amorphous InGaZnO4, O atom (bonded to 1 In, 1 Ga and 1 Zn; 3.20 Å from the defect) at interstitial H (charge -1; as H on metal; nearest metals Zn at 1.7 Å, In at 1.9 Å, Zn at 2.6 Å, Zn at 3.4 Å and Ga at 3.4 Å) by r²SCAN (remark: not checked against measurements; a learned potential made the glass; usually not the lowest form at this charge; without the cell's charged background, about 0.2 eV higher per unit of positive charge; with the core hole its sign may differ) → O 1s XPS binding energy shift (initial-state approximation) referenced to the mean of all O sites in the defect-free film -0.01 eV, initial-state oxygen 1s core-electron binding energy minus that of the same atom without the defect 0.17 eV